cubic perovskite PbTiO$_{3}$, started as Pmmm / revPBE / E$_{f}$: -2.10 eV atom⁻¹; vs experiment: PbTiO3 (macedonite, P4mm): formation enthalpy -1198.7 kJ/mol, or -2.4847 eV/atom (298.15 K)
Zn$_{4}$S$_{3}$Se (Pm) / PBE0@PBE / computed band gap E$_{g}$: 3.85 eV